First-principles data

| crystal | space group | system | theory | number of vacant Ga sites left | number of vacant Sb sites left | number of atoms left out of place (interstitial, shifted or on another element's site) | number of atoms that took a like atom's site | final distance of the struck atom from its site [Å] |
|---|---|---|---|---|---|---|---|---|
| GaSb | F-43m | recoiling Sb atom, bonded to 4 Ga, 144-atom cell at 0 K, kicked about 3° off [110], 33° from pointing at a bonded neighbour, on a line that passes 0.2 Å from the Sb atom 4.3 Å ahead, one trajectory after a recoil of 15.7 eV | r2SCAN molecular dynamics | 1 | 0.00 | 1 | 1 | 0.3 |